Relaxed structures from a DFT study of Ti on C's site in SiC (P63mc)

They can include metastable forms and reference structures, such as a clean host or a free molecule. Learned potentials proposed many of the starting structures, and made any amorphous part.

A periodic cell (C47Si48Ti, charge +3, net moment 1 μB), relaxed in DD-RSH-CAM:
96
Lattice="0 0 10.0772 9.2335 5.3309 0 0 10.6619 0" pbc="T T T"
Si 0.008 5.335 -0.001
Si 1.547 7.993 0.01
Si 3.086 10.665 -0.001
Si 6.157 10.669 0.009
C 1.704 2.76 1.782
C 0.001 0.024 1.907
C 0.012 5.324 1.891
C 6.179 5.344 1.92
C 3.107 5.356 1.885
C 1.537 8.006 1.9
C 4.57 8.038 1.872
C 7.716 7.985 1.905
C 3.079 10.675 1.891
C 6.164 10.654 1.899
C 4.653 13.338 1.885
C 7.707 13.264 1.872
Si 0.232 1.913 2.244
Si 6.055 7.164 2.413
Si 7.692 14.987 2.414
Si 4.616 4.441 2.528
Si 1.572 4.489 2.502
Si 0.021 7.091 2.527
Si 3.064 7.118 2.525
Si 1.556 9.776 2.535
Si 4.613 9.8 2.527
Si 7.705 9.786 2.534
Si 3.134 12.443 2.502
Si 6.157 12.421 2.525
Ti 7.98 6.383 3.646
C 3.049 1.763 4.393
C 1.515 4.424 4.393
C 4.598 4.431 4.416
C 0.001 7.111 4.419
C 3.082 7.095 4.417
C 6.154 7.113 4.423
C 1.573 9.748 4.43
C 4.62 9.773 4.419
C 7.691 9.815 4.43
C 6.146 12.446 4.417
C 7.697 15.098 4.423
Si 1.528 2.659 5.008
Si 4.6 2.658 5.046
Si 3.065 5.32 5.046
Si 0.006 5.343 5.055
Si 6.085 5.289 5.106
Si 1.548 7.963 5.061
Si 4.59 8.011 5.061
Si 3.092 10.659 5.054
Si 6.132 10.686 5.06
Si 7.694 13.296 5.061
Si 7.562 8.164 5.215
Si 0.078 10.464 5.215
C 1.502 2.643 6.894
C 0.001 5.33 6.932
C 3.071 5.331 6.919
C 1.535 7.99 6.939
C 4.613 7.994 6.939
C 3.078 10.662 6.932
C 6.149 10.66 6.939
C 4.614 13.319 6.919
C 7.691 13.324 6.939
C 6.148 5.325 6.954
C 7.675 8.009 7.014
C 0.002 10.636 7.015
Si 3.084 3.557 7.522
Si 0.004 3.569 7.576
Si 1.539 6.215 7.57
Si 4.603 6.22 7.573
Si 7.683 6.211 7.584
Si 0.001 8.844 7.605
Si 3.069 8.885 7.565
Si 6.123 8.904 7.605
Si 1.554 11.544 7.576
Si 7.692 11.541 7.565
Si 4.614 11.551 7.57
Si 6.15 14.201 7.573
C 3.112 3.573 9.403
C 1.548 0.898 9.46
C 0.014 3.556 9.46
C 1.546 6.221 9.461
C 4.626 6.229 9.464
C 7.697 6.22 9.466
C 0.006 8.875 9.483
C 3.071 8.894 9.453
C 6.151 8.893 9.483
C 7.7 11.539 9.453
C 4.622 11.555 9.461
C 6.169 14.217 9.464
Si 1.594 2.697 9.993
Si 0.002 0 10.057
Si 3.087 5.338 10.067
Si 6.16 5.333 10.067
Si 4.601 8.011 10.058
Si 7.697 7.997 10.056
Si 4.628 13.33 10.067
Si 7.699 13.305 10.058

A periodic cell (C47Si48Ti, charge +2), relaxed in DD-RSH-CAM with forces of up to 0.34 eV/Å left:
96
Lattice="0 0 10.0772 9.2335 5.3309 0 0 10.6619 0" pbc="T T T"
Si 3.079 5.349 0.012
Si 6.15 5.342 0.002
Si 9.23 10.676 0.002
Si 7.689 13.333 0.012
C 7.526 8.103 1.779
C 1.511 2.671 1.918
C 4.649 2.709 1.879
C 3.07 5.341 1.9
C 6.151 5.349 1.892
C 9.223 5.367 1.917
C 1.525 7.96 1.878
C 4.582 8.017 1.885
C 3.056 10.684 1.915
C 6.128 10.696 1.884
C 9.223 10.671 1.891
C 7.69 13.345 1.899
Si 8.992 7.257 2.265
Si 3.155 1.833 2.446
Si 1.535 9.691 2.444
Si 7.67 4.45 2.543
Si 1.528 4.474 2.543
Si 4.612 4.474 2.53
Si 3.072 7.11 2.532
Si 6.098 7.119 2.507
Si 4.613 9.784 2.528
Si 7.663 9.831 2.506
Si 9.211 12.439 2.53
Si 6.159 12.455 2.531
Ti 1.191 1.095 3.727
C 3.078 1.784 4.427
C 4.608 4.445 4.421
C 1.565 4.536 4.431
C -0.001 7.127 4.422
C 3.1 7.145 4.423
C 6.197 7.099 4.396
C 1.54 9.783 4.425
C 4.642 9.768 4.417
C 7.734 9.755 4.395
C 6.145 12.415 4.42
C 7.634 15.049 4.432
Si 0.003 5.36 5.05
Si 7.792 7.949 4.974
Si 4.649 7.998 5.043
Si 6.18 10.646 5.043
Si 4.626 2.675 5.059
Si 6.139 5.329 5.05
Si 3.105 5.379 5.058
Si 1.542 7.996 5.059
Si 3.151 10.631 5.103
Si 7.674 13.294 5.058
Si 1.621 2.859 5.184
Si 9.114 15.836 5.189
C 4.624 2.67 6.939
C 0.004 5.339 6.933
C 3.09 5.341 6.94
C 6.158 5.337 6.934
C 1.546 8.002 6.94
C 4.627 7.997 6.92
C 7.746 7.976 6.89
C 6.169 10.665 6.92
C 7.7 13.326 6.941
C 1.567 2.696 7.009
C 3.089 10.665 6.956
C 9.228 15.967 7.013
Si 6.168 8.887 7.511
Si 1.547 0.894 7.573
Si 0.006 3.573 7.576
Si 3.111 3.58 7.601
Si 6.167 3.56 7.565
Si 1.548 6.222 7.565
Si 4.625 6.229 7.57
Si 7.689 6.219 7.577
Si 0.003 8.858 7.603
Si 3.089 8.88 7.572
Si 4.636 11.557 7.571
Si 7.7 11.553 7.569
C 6.129 8.912 9.396
C 1.54 0.9 9.466
C 3.087 3.573 9.485
C 6.165 3.57 9.456
C 1.54 6.221 9.455
C 4.617 6.233 9.462
C 7.69 6.237 9.465
C 3.072 8.896 9.465
C 9.226 8.897 9.465
C 4.614 11.567 9.464
C 7.693 11.56 9.462
C 9.232 14.215 9.485
Si 7.642 8.037 9.995
Si 0 0.01 10.069
Si 1.539 2.676 10.069
Si 4.631 2.687 10.066
Si 1.536 7.988 10.066
Si 4.611 8.009 10.067
Si 3.076 10.674 10.072
Si 6.151 10.675 10.066

A periodic cell (C47Si48Ti, charge +1, net moment 1 μB), relaxed in DD-RSH-CAM with forces of up to 0.15 eV/Å left:
96
Lattice="0 0 10.0772 9.2335 5.3309 0 0 10.6619 0" pbc="T T T"
Si 0.014 5.335 0
Si 6.173 5.339 0.003
Si 1.555 7.993 0.013
Si 3.091 10.668 0
Si 6.163 10.673 0.013
C 1.722 2.768 1.754
C 0.031 0.021 1.913
C 0.019 5.335 1.888
C 3.117 5.355 1.88
C 6.194 5.351 1.918
C 1.555 8.002 1.899
C 4.593 8.032 1.874
C 7.73 8.009 1.913
C 3.093 10.673 1.887
C 6.171 10.669 1.899
C 4.66 13.345 1.88
C 7.716 13.286 1.874
Si 0.25 1.919 2.24
Si 1.576 4.487 2.502
Si 4.635 4.45 2.529
Si 0.028 7.102 2.529
Si 3.083 7.115 2.53
Si 6.09 7.166 2.474
Si 1.569 9.773 2.546
Si 4.627 9.798 2.529
Si 7.711 9.796 2.546
Si 3.137 12.445 2.502
Si 6.167 12.436 2.53
Si 7.713 15.015 2.475
Ti 8.107 6.457 3.742
C 3.029 1.763 4.388
C 1.505 4.403 4.388
C 4.608 4.436 4.416
C 0.007 7.116 4.42
C 3.091 7.076 4.42
C 6.147 7.116 4.418
C 1.607 9.701 4.436
C 4.629 9.772 4.42
C 7.668 9.866 4.436
C 6.138 12.463 4.42
C 7.699 15.089 4.418
Si 1.364 2.562 4.918
Si 4.581 2.663 5.031
Si 0.006 5.346 5.04
Si 3.06 5.298 5.031
Si 3.096 10.656 5.04
Si 6.122 5.309 5.088
Si 1.566 7.953 5.054
Si 4.617 7.996 5.051
Si 6.134 10.703 5.054
Si 7.696 13.324 5.051
Si 7.639 8.171 5.193
Si 0.125 10.523 5.191
C 1.486 2.632 6.867
C 0.006 5.33 6.928
C 3.074 5.327 6.911
C 6.161 5.331 6.949
C 1.542 7.983 6.939
C 4.614 7.997 6.938
C 3.082 10.664 6.928
C 6.148 10.667 6.939
C 4.613 13.322 6.911
C 7.696 13.321 6.938
C 7.663 8.029 7.024
C 0.015 10.615 7.023
Si 3.067 3.545 7.492
Si 0.002 3.562 7.569
Si 1.545 6.212 7.564
Si 4.612 6.219 7.563
Si 7.703 6.221 7.569
Si 0.007 8.847 7.603
Si 3.074 8.885 7.56
Si 6.129 8.906 7.603
Si 1.549 11.544 7.569
Si 7.696 11.543 7.56
Si 4.616 11.555 7.564
Si 6.155 14.208 7.563
C 3.12 3.575 9.38
C 1.557 0.9 9.457
C 0.021 3.56 9.458
C 1.555 6.221 9.458
C 4.635 6.23 9.46
C 7.71 6.225 9.468
C 0.014 8.872 9.486
C 3.079 8.895 9.452
C 6.153 8.899 9.486
C 7.706 11.542 9.452
C 4.628 11.559 9.458
C 6.176 14.222 9.46
Si 1.606 2.701 9.984
Si 4.633 2.676 10.061
Si 3.097 5.336 10.061
Si 4.611 8.011 10.068
Si 7.704 8.005 10.073
Si 0.014 10.662 10.073
Si 7.707 13.311 10.068

A periodic cell (C47Si48Ti, net moment 2 μB), relaxed in DD-RSH-CAM with forces of up to 0.34 eV/Å left:
96
Lattice="0 0 10.0772 9.2335 5.3309 0 0 10.6619 0" pbc="T T T"
Si 0.013 5.336 0.005
Si 1.558 7.99 0.019
Si 4.617 8.009 0.006
Si 7.701 8.003 0
Si 0.011 10.661 0
Si 3.091 10.667 0.005
Si 6.162 10.678 0.019
Si 7.707 13.318 0.006
C 1.738 2.778 1.735
C 0.034 0.027 1.908
C 0.017 5.34 1.89
C 6.154 5.327 1.876
C 3.108 5.358 1.877
C 1.566 8 1.903
C 4.626 8.021 1.891
C 7.737 8.009 1.908
C 3.096 10.668 1.89
C 6.174 10.68 1.903
C 4.657 13.336 1.877
C 7.723 13.32 1.891
Si 0.26 1.925 2.205
Si 4.624 4.444 2.515
Si 1.573 4.484 2.508
Si 0.028 7.112 2.531
Si 3.101 7.115 2.535
Si 6.137 7.114 2.493
Si 1.569 9.772 2.547
Si 4.636 9.793 2.531
Si 7.71 9.797 2.547
Si 3.133 12.444 2.508
Si 6.176 12.452 2.535
Si 7.692 15.083 2.493
Ti 8.26 6.545 3.849
C 3.022 1.767 4.389
C 1.505 4.396 4.389
C 4.618 4.441 4.406
C 0.013 7.12 4.422
C 3.107 7.07 4.424
C 6.174 7.122 4.425
C 1.633 9.675 4.435
C 4.636 9.777 4.422
C 7.659 9.901 4.435
C 6.139 12.48 4.424
C 7.718 15.11 4.425
Si 1.272 2.51 4.892
Si 4.574 2.669 5.022
Si 0.014 5.348 5.035
Si 3.062 5.289 5.022
Si 4.638 7.993 5.047
Si 3.102 10.662 5.035
Si 7.705 13.344 5.047
Si 6.144 5.322 5.07
Si 1.58 7.941 5.054
Si 6.131 10.722 5.054
Si 7.623 8.229 5.225
Si 0.167 10.48 5.224
C 1.485 2.632 6.871
C 0.006 5.331 6.929
C 3.075 5.325 6.905
C 6.162 5.332 6.939
C 1.546 7.98 6.943
C 4.616 7.999 6.937
C 3.083 10.663 6.929
C 6.147 10.672 6.943
C 4.612 13.324 6.905
C 7.699 13.322 6.937
C 7.656 8.041 7.053
C 0.022 10.603 7.052
Si 3.061 3.542 7.482
Si 0.007 3.56 7.574
Si 1.548 6.209 7.562
Si 4.613 6.219 7.554
Si 7.705 6.223 7.566
Si 0.009 8.84 7.614
Si 3.078 8.884 7.563
Si 6.124 8.911 7.615
Si 1.55 11.549 7.574
Si 7.697 11.547 7.563
Si 4.615 11.559 7.563
Si 6.156 14.209 7.554
C 3.126 3.579 9.369
C 4.628 6.235 9.449
C 6.177 14.214 9.449
C 0.022 3.563 9.462
C 1.554 6.219 9.458
C 7.703 6.222 9.467
C 0.018 8.865 9.495
C 3.083 8.893 9.457
C 6.149 8.907 9.495
C 7.706 11.547 9.457
C 1.559 11.561 9.462
C 4.626 11.56 9.458
Si 1.613 2.706 9.978
Si 4.632 2.677 10.06
Si 3.097 5.335 10.06
Si 6.159 5.331 10.066

A periodic cell (C47Si48Ti, charge -1, net moment 1 μB), relaxed in DD-RSH-CAM with forces of up to 0.14 eV/Å left:
96
Lattice="0 0 10.0772 9.2335 5.3309 0 0 10.6619 0" pbc="T T T"
Si 0.017 0.021 0.013
Si 0.015 5.336 0.009
Si 6.176 5.34 0.008
Si 1.554 7.997 0.022
Si 7.723 7.997 0.013
Si 3.092 10.669 0.009
Si 6.165 10.672 0.022
C 1.74 2.779 1.763
C 0.012 5.329 1.897
C 6.185 5.345 1.911
C 3.114 5.356 1.882
C 1.559 7.997 1.908
C 4.594 8.029 1.876
C 7.68 8.028 1.909
C 0.023 10.63 1.909
C 3.085 10.67 1.896
C 6.168 10.675 1.908
C 4.658 13.342 1.882
C 7.713 13.288 1.877
Si 0.195 1.887 1.988
Si 4.634 4.45 2.531
Si 1.575 4.472 2.516
Si 0.024 7.102 2.532
Si 3.088 7.114 2.531
Si 6.092 7.157 2.504
Si 4.626 9.794 2.532
Si 6.168 12.441 2.532
Si 3.123 12.452 2.516
Si 7.708 15.023 2.503
Si 1.554 9.768 2.565
Si 7.699 9.786 2.565
Ti 8.259 6.545 3.744
C 3.043 1.771 4.395
C 1.519 4.413 4.395
C 4.626 4.446 4.418
C 0.012 7.116 4.423
C 3.098 7.081 4.423
C 6.149 7.123 4.405
C 4.632 9.777 4.423
C 6.144 12.467 4.423
C 7.707 15.089 4.405
C 1.6 9.707 4.456
C 7.67 9.855 4.457
Si 1.302 2.527 4.882
Si 4.585 2.67 5.027
Si 0.014 5.341 5.038
Si 3.069 5.299 5.027
Si 4.636 7.995 5.041
Si 3.096 10.665 5.038
Si 7.705 13.341 5.041
Si 6.173 5.338 5.066
Si 1.57 7.96 5.054
Si 6.142 10.703 5.055
Si 7.664 8.132 5.225
Si 0.104 10.564 5.223
C 1.492 2.636 6.875
C 0.013 5.337 6.929
C 3.082 5.33 6.912
C 6.173 5.338 6.938
C 1.548 7.983 6.943
C 4.62 8.001 6.936
C 3.091 10.666 6.929
C 6.151 10.673 6.943
C 4.62 13.327 6.911
C 7.703 13.324 6.936
C 7.663 8.045 7.059
C 0.029 10.607 7.058
Si 3.065 3.544 7.492
Si 0.013 3.568 7.576
Si 1.552 6.214 7.566
Si 4.623 6.221 7.559
Si 7.713 6.227 7.565
Si 0.016 8.845 7.616
Si 3.079 8.888 7.562
Si 6.13 8.914 7.616
Si 7.701 11.546 7.562
Si 1.559 11.551 7.576
Si 4.621 11.56 7.566
Si 6.162 14.216 7.559
C 3.127 3.58 9.377
C 0.028 3.576 9.458
C 1.558 6.223 9.464
C 4.637 6.233 9.458
C 7.702 6.222 9.466
C 0.018 8.868 9.491
C 3.08 8.896 9.456
C 6.151 8.905 9.491
C 7.707 11.544 9.456
C 1.574 11.56 9.458
C 4.631 11.562 9.464
C 6.179 14.222 9.458
Si 1.604 2.701 10.002
Si 4.632 2.679 10.066
Si 3.1 5.334 10.066
Si 4.616 8.014 10.076
Si 7.711 13.316 10.075

A periodic cell (C47Si48Ti, charge -2), relaxed in DD-RSH-CAM with forces of up to 0.22 eV/Å left:
96
Lattice="0 0 10.0772 9.2335 5.3309 0 0 10.6619 0" pbc="T T T"
Si 0.02 0.074 0.04
Si 0.014 5.339 0.01
Si 6.181 5.343 0.01
Si 1.551 8.002 0.023
Si 7.77 7.974 0.042
Si 3.095 10.667 0.009
Si 6.168 10.666 0.024
Si 0.151 1.861 1.839
C 1.729 2.772 1.8
C 0.006 5.327 1.9
C 3.113 5.349 1.885
C 6.2 5.354 1.922
C 1.558 7.985 1.908
C 4.574 8.022 1.872
C 7.636 8.057 1.947
C 0.026 10.577 1.945
C 3.08 10.665 1.899
C 6.157 10.681 1.907
C 4.652 13.344 1.885
C 7.699 13.273 1.872
Si 1.571 4.462 2.521
Si 4.637 4.452 2.534
Si 0.017 7.102 2.531
Si 3.081 7.106 2.528
Si 6.076 7.181 2.513
Si 4.623 9.788 2.53
Si 6.157 12.439 2.528
Si 3.112 12.452 2.52
Si 7.722 14.997 2.512
Si 1.552 9.748 2.575
Si 7.681 9.794 2.577
Ti 8.259 6.543 3.69
C 3.055 1.771 4.4
C 1.527 4.424 4.401
C 4.633 4.449 4.42
C 0.015 7.115 4.424
C 3.101 7.083 4.424
C 6.145 7.129 4.406
C 4.633 9.78 4.424
C 6.147 12.468 4.424
C 7.71 15.081 4.405
C 1.605 9.704 4.463
C 7.67 9.863 4.464
Si 1.312 2.534 4.881
Si 4.591 2.673 5.029
Si 0.017 5.343 5.038
Si 3.075 5.303 5.029
Si 4.64 7.997 5.042
Si 3.099 10.666 5.037
Si 7.708 13.342 5.041
Si 6.188 5.347 5.057
Si 1.572 7.961 5.057
Si 6.143 10.704 5.058
Si 7.68 8.117 5.197
Si 0.098 10.585 5.193
C 1.497 2.638 6.875
C 0.013 5.341 6.926
C 3.084 5.331 6.916
C 6.173 5.339 6.93
C 1.548 7.983 6.946
C 4.623 8.003 6.939
C 3.094 10.665 6.925
C 6.151 10.674 6.947
C 4.621 13.328 6.916
C 7.705 13.327 6.939
C 7.669 8.047 7.041
C 0.032 10.611 7.038
Si 3.064 3.544 7.503
Si 0.014 3.571 7.573
Si 6.163 3.559 7.56
Si 1.553 6.215 7.57
Si 4.628 6.22 7.56
Si 7.714 6.228 7.555
Si 0.018 8.856 7.622
Si 3.081 8.89 7.563
Si 6.141 8.912 7.623
Si 1.562 11.549 7.572
Si 7.704 11.547 7.564
Si 4.621 11.56 7.569
C 0.033 3.595 9.444
C 3.118 3.574 9.389
C 7.691 6.215 9.447
C 1.593 11.555 9.444
C 1.558 6.226 9.466
C 4.637 6.23 9.461
C 0.018 8.883 9.497
C 3.083 8.894 9.455
C 6.165 8.897 9.498
C 7.707 11.547 9.456
C 4.634 11.56 9.466
C 6.176 14.224 9.461
Si 1.577 2.685 10.025
Si 4.628 2.678 10.07
Si 3.097 5.33 10.07
Si 4.621 8.013 10.075
Si 7.713 13.32 10.074

A periodic cell (C47Si48Ti, charge -4), relaxed in DD-RSH-CAM with forces of up to 0.24 eV/Å left:
96
Lattice="0 0 10.0772 9.2335 5.3309 0 0 10.6619 0" pbc="T T T"
Si 1.539 7.999 0.028
Si 4.613 8.002 0.016
Si 3.078 10.659 0.014
Si 6.157 10.661 0.028
Si 9.232 10.663 0.013
Si 7.698 13.322 0.015
Si -0.001 0.078 0.054
Si 7.761 7.957 0.053
C 1.746 2.782 1.779
C 6.115 5.306 1.85
Si 0.167 1.874 1.893
C 3.083 5.354 1.881
C 1.552 7.984 1.909
C 4.595 7.999 1.893
C 7.631 8.037 1.941
C 0.005 10.588 1.943
C 3.074 10.654 1.902
C 6.152 10.68 1.908
C 9.225 10.659 1.903
C 4.64 13.319 1.881
C 7.689 13.307 1.893
Si 4.602 4.433 2.498
Si 7.673 4.435 2.513
Si 1.555 4.461 2.523
Si 0.004 7.111 2.533
Si 3.082 7.107 2.53
Si 6.136 7.092 2.512
Si 4.623 9.774 2.533
Si 3.104 12.442 2.522
Si 6.157 12.443 2.53
Si 1.532 9.752 2.566
Si 7.672 9.777 2.567
Ti 8.366 6.611 3.8
C 3.047 1.772 4.4
C 1.52 4.42 4.401
C 4.634 4.452 4.398
C 0.016 7.117 4.425
C 3.111 7.082 4.427
C 6.166 7.132 4.415
C 4.633 9.785 4.425
C 6.148 12.481 4.427
C 7.722 15.103 4.415
C 1.621 9.684 4.455
C 7.657 9.891 4.455
Si 1.249 2.5 4.865
Si 4.585 2.677 5.018
Si 0.014 5.344 5.033
Si 3.073 5.3 5.018
Si 4.657 7.998 5.042
Si 3.096 10.668 5.033
Si 7.716 13.361 5.042
Si 6.195 5.354 5.052
Si 1.575 7.954 5.059
Si 6.136 10.715 5.059
Si 7.639 8.171 5.235
Si 0.123 10.529 5.234
C 1.477 2.631 6.879
C 4.604 2.661 6.907
C 0.001 5.335 6.926
C 3.068 5.322 6.907
C 6.157 5.332 6.926
C 1.541 7.975 6.949
C 4.607 7.998 6.938
C 3.081 10.661 6.926
C 6.138 10.674 6.95
C 7.692 13.319 6.938
C 7.646 8.054 7.073
C 0.026 10.592 7.072
Si 3.048 3.536 7.494
Si 4.611 6.219 7.548
Si 7.704 6.225 7.549
Si 6.152 14.21 7.548
Si 0 3.563 7.577
Si 1.542 6.209 7.567
Si 0.006 8.84 7.631
Si 3.074 8.883 7.567
Si 6.119 8.913 7.632
Si 1.547 11.546 7.577
Si 7.691 11.547 7.567
Si 4.609 11.557 7.568
C 0.019 3.59 9.449
C 3.108 3.57 9.378
C 4.611 6.233 9.441
C 7.663 6.201 9.445
C 1.581 11.549 9.449
C 6.165 14.203 9.441
C 1.543 6.221 9.463
C 0.005 8.873 9.507
C 3.074 8.889 9.462
C 6.147 8.894 9.507
C 7.697 11.544 9.461
C 4.62 11.553 9.463
Si 1.562 2.678 10.024
Si 4.616 2.674 10.068
Si 3.085 5.325 10.067
Si 6.134 5.319 10.06

A periodic cell (C47Si48Ti, charge -3, net moment 1 μB), relaxed in DD-RSH-CAM with forces of up to 0.15 eV/Å left:
96
Lattice="0 0 10.0772 9.2335 5.3309 0 0 10.6619 0" pbc="T T T"
Si 0.009 0.074 0.04
Si 0.006 5.335 0.009
Si 1.547 7.997 0.025
Si 4.618 8.005 0.01
Si 7.765 7.964 0.041
Si 3.087 10.661 0.009
Si 6.161 10.665 0.025
Si 7.705 13.321 0.01
Si 0.158 1.865 1.844
C 1.737 2.776 1.781
C 3.095 5.349 1.878
C 6.143 5.32 1.87
C 1.558 7.982 1.907
C 4.597 8.006 1.886
C 7.64 8.045 1.94
C 0.019 10.586 1.939
C 3.078 10.658 1.897
C 6.155 10.681 1.906
C 9.232 10.658 1.898
C 4.643 13.329 1.878
C 7.696 13.3 1.886
Si 4.615 4.439 2.51
Si 1.562 4.459 2.518
Si 0.01 7.108 2.529
Si 3.088 7.105 2.525
Si 6.122 7.119 2.511
Si 4.625 9.777 2.529
Si 3.106 12.446 2.518
Si 6.16 12.445 2.525
Si 7.691 15.066 2.51
Si 1.543 9.748 2.569
Si 7.676 9.785 2.569
Ti 8.354 6.597 3.759
C 3.05 1.771 4.396
C 1.523 4.421 4.397
C 4.632 4.449 4.405
C 0.018 7.116 4.421
C 3.112 7.08 4.421
C 6.162 7.127 4.409
C 4.635 9.783 4.422
C 6.148 12.479 4.421
C 7.717 15.095 4.409
C 1.621 9.682 4.455
C 7.658 9.887 4.456
Si 1.266 2.508 4.865
Si 4.587 2.673 5.017
Si 0.015 5.342 5.031
Si 3.073 5.3 5.017
Si 6.194 5.351 5.048
Si 4.653 7.997 5.038
Si 3.098 10.667 5.03
Si 7.715 13.352 5.038
Si 1.579 7.95 5.055
Si 6.138 10.716 5.056
Si 7.656 8.16 5.221
Si 0.123 10.544 5.218
C 1.488 2.634 6.872
C 4.613 2.665 6.906
C 0.007 5.336 6.923
C 3.078 5.325 6.906
C 6.165 5.334 6.923
C 1.548 7.974 6.947
C 4.617 8.001 6.937
C 3.087 10.662 6.922
C 6.142 10.678 6.948
C 7.701 13.322 6.938
C 7.652 8.054 7.063
C 0.03 10.594 7.06
Si 3.056 3.539 7.494
Si 4.62 6.218 7.549
Si 7.71 6.226 7.543
Si 6.158 14.215 7.549
Si 0.006 3.565 7.57
Si 1.548 6.207 7.564
Si 0.015 8.843 7.628
Si 3.077 8.887 7.564
Si 6.128 8.915 7.629
Si 1.554 11.546 7.57
Si 7.698 11.545 7.564
Si 4.611 11.56 7.565
C 0.027 3.592 9.442
C 3.114 3.572 9.38
C 4.623 6.231 9.444
C 7.675 6.206 9.44
C 1.588 11.551 9.442
C 6.171 14.211 9.444
C 1.55 6.221 9.461
C 0.012 8.874 9.503
C 3.08 8.889 9.458
C 6.154 8.897 9.503
C 7.701 11.546 9.458
C 4.626 11.556 9.461
Si 1.572 2.682 10.018
Si 4.623 2.674 10.065
Si 3.091 5.328 10.065
Si 6.154 5.327 10.066

A periodic cell (C47Si48Ti), relaxed in DD-RSH-CAM with forces of up to 0.26 eV/Å left:
96
Lattice="0 0 10.0772 9.2335 5.3309 0 0 10.6619 0" pbc="T T T"
Si 0.016 5.335 0.006
Si 6.18 5.344 0.005
Si 1.555 7.995 0.02
Si 3.093 10.67 0.006
Si 6.165 10.673 0.02
C 1.719 2.766 1.754
C 0.019 5.334 1.893
C 3.119 5.354 1.882
C 6.198 5.353 1.916
C 1.558 8.002 1.906
C 4.595 8.031 1.87
C 7.72 8.021 1.901
C 0.036 10.668 1.9
C 3.093 10.673 1.892
C 6.172 10.673 1.907
C 4.661 13.349 1.882
C 7.716 13.288 1.869
Si 0.228 1.906 2.199
Si 1.577 4.483 2.508
Si 4.643 4.456 2.536
Si 0.027 7.103 2.533
Si 3.087 7.116 2.534
Si 6.093 7.169 2.49
Si 4.627 9.797 2.533
Si 3.135 12.448 2.508
Si 6.17 12.441 2.534
Si 7.718 15.018 2.491
Si 1.565 9.776 2.558
Si 7.712 9.79 2.558
Ti 8.16 6.487 3.745
C 3.038 1.772 4.391
C 1.517 4.407 4.391
C 4.629 4.448 4.421
C 0.011 7.112 4.423
C 3.093 7.082 4.422
C 6.138 7.131 4.403
C 4.628 9.778 4.424
C 6.143 12.462 4.422
C 7.707 15.074 4.402
C 1.591 9.715 4.453
C 7.672 9.844 4.453
Si 1.339 2.548 4.894
Si 4.589 2.673 5.028
Si 0.01 5.339 5.041
Si 3.071 5.301 5.028
Si 4.626 7.997 5.043
Si 3.092 10.663 5.04
Si 7.702 13.331 5.043
Si 6.174 5.339 5.081
Si 1.565 7.962 5.055
Si 6.142 10.698 5.055
Si 7.663 8.117 5.223
Si 0.09 10.571 5.221
C 1.486 2.632 6.866
C 4.619 2.666 6.911
C 0.013 5.332 6.931
C 3.081 5.329 6.911
C 6.174 5.339 6.946
C 1.548 7.982 6.942
C 4.617 8.003 6.936
C 3.088 10.669 6.931
C 6.15 10.673 6.942
C 7.702 13.321 6.938
C 7.662 8.046 7.054
C 0.029 10.605 7.052
Si 3.068 3.545 7.487
Si 0.008 3.566 7.574
Si 1.552 6.214 7.563
Si 4.622 6.222 7.557
Si 7.715 6.228 7.557
Si 0.015 8.842 7.61
Si 3.077 8.89 7.56
Si 6.128 8.915 7.61
Si 1.555 11.546 7.574
Si 7.701 11.543 7.56
Si 4.621 11.56 7.564
Si 6.163 14.216 7.557
C 3.124 3.578 9.377
C 1.564 0.902 9.461
C 0.027 3.564 9.461
C 1.558 6.222 9.462
C 4.638 6.232 9.457
C 7.713 6.228 9.466
C 0.015 8.866 9.489
C 3.078 8.898 9.453
C 6.149 8.903 9.489
C 7.708 11.54 9.453
C 4.631 11.563 9.461
C 6.179 14.225 9.457
Si 1.61 2.704 9.988
Si 4.636 2.68 10.064
Si 3.102 5.336 10.063
Si 4.611 8.013 10.069
Si 7.704 8.008 10.074
Si 0.017 10.661 10.074
Si 7.708 13.31 10.069
